Formula, Space group, Method, Remark, Energy of mixing from AlSb and AlP in the F-43m structure [meV/atom]
ordered AlSb0.75P0.25, "P-43m, #215", HSE06, doubtful: it includes the strain energy of another functional's geometry, 50.92